Calculations on Li6Ir2O7 [C2/m] with r2SCAN meta-GGA yield a lead of parallel spins over the best other order of -165 meV per magnetic atom.
Calculations on Y₃MoN₅ [#11] with r2SCAN meta-GGA yield a theoretical band gap of 1.57 eV.
Calculations on ZnFe₂GeN₄ [#7] with r2SCAN meta-GGA yield a largest atomic moment of 3.29 μB and a magnetisation of 0.00 T.
With r2SCAN meta-GGA, we obtain for Hf₃MnRuAlO [#216] a density of 11.35 g/cm³, an energy above competing phases of 57 meV/atom, a cohesive energy of 6.19 eV/atom and a states at Fermi level of 0.56 per eV per atom.
With r2SCAN+rVV10, we obtain for Sn₂SbO₆ [#2] (no spin) a volume of 12.3 Å³/atom.
Calculations on B3O3N [P63/m] with r2SCAN meta-GGA yield a magnetic moment of 0.00 μB/atom.
With r2SCAN+U, we obtain for Ba₂Fe₆O₁₁ [#174] a magnetisation with spins free to turn of 0.00 T and a net moment per magnetic atom with spins free to turn of 0.00 μB.
With r2SCAN+U+rVV10, we obtain for Li7CdMn6S7Br7 [P3] a shear modulus of 12 GPa and a Young's modulus of 32 GPa.
With r2SCAN meta-GGA, we obtain for HgTeS3 [P31] a volume of 26.7 Å³/atom.
With r2SCAN+rVV10, we obtain for GaSnO₃(NO) [#7] a largest atomic moment of 0.36 μB, a magnetisation of 0.00 T and a lead of parallel spins over the best other order of -68 meV per magnetic atom.
With HSE06 hybrid DFT, we obtain for Ca₂MnGeO₆ [#14] a theoretical band gap of 2.67 eV.
With r2SCAN+U, we obtain for Cu₈W₃MoTc₄O₂₄ [#148] a formation energy of -1.47 eV/atom.
With r2SCAN meta-GGA, we obtain for the (12-32) surface of ZnGe(NH3)2S3 [R3] (remark: perhaps lowered by a distortion) a surface energy of 0.24 J/m2.
With r2SCAN meta-GGA, we obtain for Hf3Ni2Si3 [Cmcm] a density of 10.16 g/cm³, an energy above competing phases of -1 meV/atom, a cohesive energy of 6.20 eV/atom and a states at Fermi level of 0.40 per eV per atom. Experimentally, Hf3Ni2Si3 (Cmcm) has a density of 9.97 g/cm³ (orthorhombic, X-ray density, X-ray diffraction).
Calculations on RuWO₄N [#15] with r2SCAN+rVV10 yield a largest atomic moment of 0.29 μB, a magnetisation of 0.00 T, a size of the spin polarisation at Fermi level of 0.00 % and a lead of parallel spins over the best other order of -12 meV per magnetic atom.
Calculations on ScSb₃Te₆ [#15] with r2SCAN+rVV10 yield a density of 5.86 g/cm³, an energy above competing phases of 39 meV/atom and a cohesive energy of 3.18 eV/atom.
Calculations on BeMoSiO₆ [#1] with r2SCAN meta-GGA yield a volume of 12.7 Å³/atom.
Calculations on RuSe2 [Pnnm] with r2SCAN+rVV10 yield a magnetic moment of 0.00 μB/atom.
Calculations on LaFe₃O₆ [#33] with r2SCAN+U+rVV10 yield a magnetic moment of 0.00 μB/atom.
Calculations on SrSc2O2 [R-3m] with r2SCAN meta-GGA yield a density of 4.39 g/cm³, an energy above competing phases of 210 meV/atom, a cohesive energy of 5.47 eV/atom and a states at Fermi level of 0.21 per eV per atom.
With r2SCAN meta-GGA, we obtain for CsLi₂As (312) [#141] (remark: perhaps lowered by a distortion) a surface energy of 0.28 J/m2.
With r2SCAN meta-GGA, we obtain for YMnC₂ [#62] a shear modulus of 92 GPa and a Young's modulus of 231 GPa.
Calculations on Y₂MnBBi [#35] with r2SCAN+rVV10 yield a formation energy of -0.61 eV/atom.
With r2SCAN+U, we obtain for CoScZrO₅ [#4] a magnetic moment of 0.00 μB/atom.